Calculated properties

1. AlCoRhNi [Pmmm]: optB88-vdW (remark: doubtful: it includes the strain energy of another functional's geometry) enthalpy of mixing ΔH_mix from the P4/mmm end members AlCo2Ni and AlRh2Ni 39.66 meV atom⁻¹